First-principles data

compound & symmetry & method & optical absorption per unit volume of a small spherical particle in water between 400 and 700 nm [μm²/μm³] & optical absorption per unit volume of a small spherical particle in water between 700 and 1350 nm [μm²/μm³] \\
\hline
YScZn$_{2}$Sn$_{2}$ & P6$_{3}$/mmc, hexagonal & r2SCAN & 13 & 3.0 \\
MgRuPdSn & F-43m & r2SCAN & 20 & 7.2 \\